Calculated properties

PBEsol run on Mn4Rh4BiSb3 (P-43m, No. 215) finished: enthalpy of mixing ΔH_mix from the F-43m end members MnRhSb and MnRhBi = 2.363 meV per atom, polycrystalline Poisson's ratio ν (Hill average) = 0.381, polycrystalline longitudinal sound velocity = 4.313 km s⁻¹, polycrystalline transverse sound velocity = 1.891 km s⁻¹, θ_D from the mean sound velocity = 240.7 K